DFT results

| formula | space group | case | method | remark | result |
|---|---|---|---|---|---|
| Cr2Mn4GeSiC2 | Amm2 | element: C, hole: whole | r2SCAN, with a whole hole | may be 1 to 2 eV off in a magnet with no gap | first inflection of the C K edge with a whole hole 282.5 eV; first peak of the C K edge with a whole hole 285.0 eV; tallest peak of the C K edge with a whole hole 285.0 eV |
| Be2CON2 | Pmc21 | element: C, hole: whole | r2SCAN, with a whole hole | - | first inflection of the C K edge with a whole hole 286.4 eV; first peak of the C K edge with a whole hole 286.8 eV; cross-section at the first peak of the C K edge with a whole hole 3.724 Mb; tallest peak of the C K edge with a whole hole 286.8 eV |